Calculated properties

Formula; Symmetry; Method; Remark; top zone-centre optical mode [cm-1]
silver antimonate; #12; PET-OMAD-S (machine-learned potential); without LO-TO splitting; 620